Computed values

formula	system	theory	remark	result
gas-phase reaction TiCl4(py) → TiCl4 + pyridine	py: pyridine	CCSD(T)//PBE0-D3(BJ)	not checked against measurements	bond dissociation enthalpy (BDE) at 298 K 67.4 kJ mol⁻¹
gas-phase reaction AlMe2(iBu) → AlMe2 + iBu	-	r²SCAN-D4//PBE0-D3(BJ)	not checked against measurements	bond dissociation enthalpy (BDE) at 298 K 299.8 kJ mol⁻¹
the gas-phase reaction GaMe2(NHtBu) → GaMe2 + NHtBu	-	ωB97M-V//PBE0-D3(BJ)	not checked against measurements	bond dissociation enthalpy (BDE) at 298 K 360.7 kJ mol⁻¹; free energy change ΔG for the reaction at 298 K, 1 bar 303 kJ mol⁻¹; free energy change ΔG for the reaction at 500 K, 1 bar 263 kJ mol⁻¹; free energy change ΔG for the reaction at 700 K, 1 bar 223 kJ mol⁻¹
the gas-phase reaction MgCp2(NH2Me) → MgCp2 + MeNH2	-	ωB97M-V//PBE0-D3(BJ) in PySCF	not checked against measurements	bond dissociation enthalpy (BDE) at 298 K 45.5 kJ mol⁻¹
gas-phase reaction GeH3(vinyl) → GeH3 + vinyl	-	r²SCAN-D4//PBE0-D3(BJ)	not checked against measurements	bond dissociation enthalpy (BDE) at 298 K 330.0 kJ mol⁻¹
gas-phase reaction FeCp(SiH3)(CO)2 → Fe(SiH3)(CO)2 + Cp	-	PBE0-D3(BJ)	not checked against measurements; a ground state's spin is unsure	bond dissociation enthalpy (BDE) at 298 K 404.5 kJ mol⁻¹; reaction entropy at 298 K and 1 bar 224 J/(mol K)
the gas-phase reaction GaCp → Ga + Cp	-	CCSD(T)//PBE0-D3(BJ)	not checked against measurements	bond dissociation enthalpy (BDE) at 298 K 355.7 kJ mol⁻¹
the gas-phase reaction WI6 → WI5 + I	-	r²SCAN-D4//PBE0-D3(BJ)	-	bond dissociation enthalpy (BDE) at 298 K 77.4 kJ mol⁻¹
gas-phase reaction GeMe3(NEt2) → GeMe2(NEt2) + Me	-	ωB97M-V//PBE0-D3(BJ)	-	bond dissociation enthalpy (BDE) at 298 K 322.1 kJ mol⁻¹; free energy change ΔG for the reaction at 298 K, 1 bar 274 kJ mol⁻¹; free energy change ΔG for the reaction at 500 K, 1 bar 240 kJ mol⁻¹; free energy change ΔG for the reaction at 700 K, 1 bar 207 kJ mol⁻¹
gas-phase reaction Si(NMe2)3(StBu) → Si(NMe2)3 + StBu	-	PBE0-D3(BJ)	not checked against measurements	bond dissociation enthalpy (BDE) at 298 K 365.9 kJ mol⁻¹; reaction entropy at 298 K and 1 bar 220 J/(mol K)
gas-phase reaction InH2(NEtMe) → InH(NEtMe) + H	-	ωB97M-V//PBE0-D3(BJ)	not checked against measurements	bond dissociation enthalpy (BDE) at 298 K 304.6 kJ mol⁻¹; free energy change ΔG for the reaction at 298 K, 1 bar 269 kJ mol⁻¹; free energy change ΔG for the reaction at 500 K, 1 bar 245 kJ mol⁻¹; free energy change ΔG for the reaction at 700 K, 1 bar 220 kJ mol⁻¹
gas-phase reaction SiCl2(AsH3) → SiCl2 + AsH3	-	CCSD(T)//PBE0-D3(BJ)	not checked against measurements	bond dissociation enthalpy (BDE) at 298 K 14.4 kJ mol⁻¹
the gas-phase reaction ZnMe(NEtMe) → ZnMe + NEtMe	-	ωB97M-V//PBE0-D3(BJ)	not checked against measurements	bond dissociation enthalpy (BDE) at 298 K 292.4 kJ mol⁻¹; free energy change ΔG for the reaction at 298 K, 1 bar 244 kJ mol⁻¹; free energy change ΔG for the reaction at 500 K, 1 bar 209 kJ mol⁻¹; free energy change ΔG for the reaction at 700 K, 1 bar 175 kJ mol⁻¹
gas-phase reaction ZrCl3(hfac) → ZrCl3 + hfac	hfac: hexafluoroacetylacetonato	r²SCAN-D4//PBE0-D3(BJ)	not checked against measurements	bond dissociation enthalpy (BDE) at 298 K 488.6 kJ mol⁻¹
the gas-phase reaction BMe2Ph → BMe2 + Ph	-	ωB97M(2)//PBE0-D3(BJ)	not checked against measurements	bond dissociation enthalpy (BDE) at 298 K 494.1 kJ mol⁻¹
the gas-phase reaction Cd(NEt2)2 → Cd(NEt2) + NEt2	-	r²SCAN-D4//PBE0-D3(BJ)	not checked against measurements	bond dissociation enthalpy (BDE) at 298 K 201.0 kJ mol⁻¹
gas-phase reaction GaMe2(OPh) → GaMe2 + OPh	-	PBE0-D3(BJ)	not checked against measurements	bond dissociation enthalpy (BDE) at 298 K 327.6 kJ mol⁻¹; reaction entropy at 298 K and 1 bar 172 J/(mol K)
gas-phase reaction CBr2 → CBr + Br	-	ωB97M(2)//PBE0-D3(BJ)	-	bond dissociation enthalpy (BDE) at 298 K 261.9 kJ mol⁻¹
gas-phase reaction Lu(OiPr)3 → Lu(OiPr)2 + OiPr	-	r²SCAN-D4//PBE0-D3(BJ)	not checked against measurements	bond dissociation enthalpy (BDE) at 298 K 428.2 kJ mol⁻¹
gas-phase reaction PdCl2(cod) → PdCl(cod) + Cl	cod: 1,5-cyclooctadiene	ωB97M-V//PBE0-D3(BJ)	not checked against measurements	bond dissociation enthalpy (BDE) at 298 K 277.7 kJ mol⁻¹; free energy change ΔG for the reaction at 298 K, 1 bar 231 kJ mol⁻¹; free energy change ΔG for the reaction at 500 K, 1 bar 200 kJ mol⁻¹; free energy change ΔG for the reaction at 700 K, 1 bar 169 kJ mol⁻¹
gas-phase reaction InCl2(NEt2) → InCl(NEt2) + Cl	-	CCSD(T)//PBE0-D3(BJ)	not checked against measurements	bond dissociation enthalpy (BDE) at 298 K 355.3 kJ mol⁻¹
gas-phase reaction GeH3(nPr) → GeH3 + nPr	-	ωB97M(2)//PBE0-D3(BJ)	-	bond dissociation enthalpy (BDE) at 298 K 320.1 kJ mol⁻¹
the gas-phase reaction GeCl3(NCO) → GeCl3 + NCO	-	PBE0-D3(BJ)	not checked against measurements	bond dissociation enthalpy (BDE) at 298 K 369.9 kJ mol⁻¹; reaction entropy at 298 K and 1 bar 161 J/(mol K)
gas-phase reaction ZrBr3 → ZrBr2 + Br	-	ωB97M-V//PBE0-D3(BJ)	not checked against measurements; a ground state's spin is unsure	bond dissociation enthalpy (BDE) at 298 K 433.0 kJ mol⁻¹; free energy change ΔG for the reaction at 298 K, 1 bar 392 kJ mol⁻¹; free energy change ΔG for the reaction at 500 K, 1 bar 363 kJ mol⁻¹; free energy change ΔG for the reaction at 700 K, 1 bar 334 kJ mol⁻¹
gas-phase reaction SiCpCl3 → SiCpCl2 + Cl	-	CCSD(T)//PBE0-D3(BJ)	-	bond dissociation enthalpy (BDE) at 298 K 461.0 kJ mol⁻¹
the gas-phase reaction BiMe2Br → BiMe2 + Br	-	ωB97M(2)//PBE0-D3(BJ)	not checked against measurements	bond dissociation enthalpy (BDE) at 298 K 279.5 kJ mol⁻¹
the gas-phase reaction InCl2(OMe) → InCl(OMe) + Cl	-	ωB97M-V//PBE0-D3(BJ)	not checked against measurements	bond dissociation enthalpy (BDE) at 298 K 365.6 kJ mol⁻¹; free energy change ΔG for the reaction at 298 K, 1 bar 327 kJ mol⁻¹; free energy change ΔG for the reaction at 500 K, 1 bar 300 kJ mol⁻¹; free energy change ΔG for the reaction at 700 K, 1 bar 272 kJ mol⁻¹
gas-phase reaction GaH3(AsH3) → GaH3 + AsH3	-	PBE0-D3(BJ)	this method missed its lab check	bond dissociation enthalpy (BDE) at 298 K 43.3 kJ mol⁻¹; reaction entropy at 298 K and 1 bar 119 J/(mol K)
the gas-phase reaction ZrCl3(NiPr2) → ZrCl3 + NiPr2	-	ωB97M-V//PBE0-D3(BJ)	not checked against measurements	bond dissociation enthalpy (BDE) at 298 K 381.2 kJ mol⁻¹; free energy change ΔG for the reaction at 298 K, 1 bar 323 kJ mol⁻¹; free energy change ΔG for the reaction at 500 K, 1 bar 282 kJ mol⁻¹; free energy change ΔG for the reaction at 700 K, 1 bar 241 kJ mol⁻¹
the gas-phase reaction Co(mmp)2 → Co(mmp) + mmp	mmp: 1-methoxy-2-methyl-2-propoxo	PBE0-D3(BJ)	not checked against measurements; a ground state's spin is unsure	bond dissociation enthalpy (BDE) at 298 K 433.8 kJ mol⁻¹; reaction entropy at 298 K and 1 bar 211 J/(mol K)
gas-phase reaction Hf(OMe)3(OtBu) → Hf(OMe)3 + OtBu	-	ωB97M(2)//PBE0-D3(BJ)	not checked against measurements	bond dissociation enthalpy (BDE) at 298 K 498.7 kJ mol⁻¹
gas-phase reaction GeCl(NMe2)3 → GeCl(NMe2)2 + NMe2	-	ωB97M-V//PBE0-D3(BJ)	not checked against measurements	bond dissociation enthalpy (BDE) at 298 K 299.3 kJ mol⁻¹; free energy change ΔG for the reaction at 298 K, 1 bar 239 kJ mol⁻¹; free energy change ΔG for the reaction at 500 K, 1 bar 198 kJ mol⁻¹; free energy change ΔG for the reaction at 700 K, 1 bar 157 kJ mol⁻¹